When a gain peak (mostly the antisymmetric stretch of H bonded to two Si) in the infrared difference spectrum (after less before, reacting groups only, field normal to the surface, 20 cm-1 line width) of the step Si2H6(g) → Si2H5* + H* (at the two atoms of one dimer (bare Si and bare Ge)) on pristine Si(001)(2×1) (2.4 nm² cell) is calculated with r2SCAN+rVV10 (remark: not checked against measurements; this method's intensities are noisy on Si and Ge, and weak ones by twofold or more; the product may have lower forms), the gain in integrated IR intensity per cell, taken as that of one line of matching height is 110 km/mol.